DFT results

Sr2Zn3Al (Cm) by GGA-PBEsol (remark: without LO-TO splitting) → highest optical phonon frequency at Γ 247 cm⁻¹
cubic CTa, biaxial ε_∥ = -0.5%, (110) plane by AM05 (remark: without LO-TO splitting) → highest optical phonon frequency at Γ 589 cm⁻¹